Calculated properties

aqueous cleavage of the Ga-O bond of [Ga(OH)3-OSi(OH)3]⁻ (a cluster model of a silicate of Ga) by acid hydrolysis with H3O⁺, 3 further explicit waters, etchant at 1 mol/L, hydrolysis by r2SCAN-D4/SMD//B3LYP-D4 (remark: this method missed its lab check; the change with temperature is unreliable; the metal has fewer neighbors than in many solids, so may react far more easily than its film; the metal may hold too few waters; ωB97M-V's barriers on metals are below measured ones; forms with a further bridge, which can be much lower, were left out) → log₁₀(k_TST/s⁻¹) per bond (80 °C, [etchant] = 1 M) 7.9, log₁₀(k_TST/s⁻¹) per bond (160 °C, [etchant] = 1 M) 8.9
CdS (cadmium sulfide) [P6_3mc, #186], IDB* inversion domain boundary on (10-10), under 2% tensile biaxial strain in the plane by HSE06 on r2SCAN geometries (remark: not checked against measurements) → fault energy per unit area 70.7 mJ/m²
MIM structure with a monoclinic HfO2(010) dielectric and TiN(001) electrodes, H on O's site (1.8 Å into the monoclinic HfO2(010) from the electrode's outer plane; nearest its centre are H at 0.0 Å, Ti at 1.9 Å and Hf at 1.9 Å) in a stack by PBEsol on r2SCAN geometries (remark: atoms' shifts narrowly missed their lab check; one small model of the interface; the stack has a lower, rebuilt form) → initial-state ΔBE(N 1s) due to the defect (avg. of 2 atoms, lower ΔBE of 2 site types 2.6 Å from defect center) 0.02 eV, initial-state ΔBE(N 1s) due to the defect (single atom, higher ΔBE of 2 site types 2.6 Å from defect center) 0.16 eV, defect-induced initial-state O 1s core-level shift for one atom 2.8 Å from the defect center 0.26 eV, defect-induced initial-state Hf 4f core-level shift for one atom 2.9 Å from the defect center -0.14 eV, defect-induced initial-state N 1s core-level shift for one atom 3.0 Å from the defect center 0.09 eV, defect-induced initial-state O 1s core-level shift for one atom 3.1 Å from the defect center 0.19 eV
clean, distorted cubic TaN(100) surface, F atom (in F2S; bonded to S; one of 2 alike) of reacted SF6 (split into F2S (on Ta) and 4 × F (on Ta)), coverage 0.65 per nm² by RPBE ΔSCF on r2SCAN+rVV10 geometries (remark: not checked against measurements; the thin slab distorts; the surface is metastable, as it has a lower form; the slab is probably too thin, so it may be 0.4 eV off; other products may be lower) → F 1s binding energy plus the adsorbate-free surface's work function minus the 1s binding energy of F bonded to S in gaseous SF6 -5.44 eV
polar orthorhombic (Pca21) Hf0.5Zr0.5O2 with Y on 6.25% of the cation sites, Ge on 3.12% of the cation sites and compensating vacancies on 1.56% of the O sites, stress-free, one quasi-random Zr15Hf14Y2GeO63 cell by r²SCAN (remark: not checked against measurements) → bulk modulus K (VRH) 198 GPa, shear modulus (Voigt–Reuss–Hill average) 94 GPa
6.25 cat.% La + 3.12 cat.% Ge co-doped tetragonal Hf0.5Zr0.5O2 (P42/nmc) with compensating O vacancies on 1.56% of O sites, stress-free, one quasi-random Zr15Hf14La2GeO63 cell by DFT-LDA (remark: not checked against measurements) → smallest of the three pseudocubic lattice parameters 5.059 angstrom, median of the three pseudocubic lattice parameters 5.061 angstrom, longest pseudocubic lattice constant 5.115 angstrom
gaseous Co(C2H4)2, name: bis(ethylene)cobalt by ωB97M-V//ωB97X-D3(BJ) (remark: not checked against measurements; spin-contaminated) → adiabatic electron affinity (AEA) 0.26 eV, vertical electron detachment energy of the anion 0.76 eV
YSi (yttrium monosilicide) [Cmcm, #63], off-center substitutional N at the Si site by LAK + defect scattering theory (remark: not checked against measurements; another form has nearly the same energy) → Tr(Δρ_0)/(3c) (c → 0) 72.6 μΩ cm per at.%